DFT results

- monoclinic Na$_2$LaBiSe$_3$S (No. 6): GGA-PBEsol static dielectric constant κ 30.6
- hexagonal Mg$_3$BAsO$_3$ (No. 194): GGA-PBEsol (remark: doubtful) average ε$_∞$ 7.335, direction-averaged n(0) 2.708
- hexagonal Au$_3$InSb (No. 187): r²SCAN formation energy from the elements 0.05 eV atom⁻¹
- Sr6SnSiNF (F-43m): SG4 formation energy from the elements -1.06 eV atom⁻¹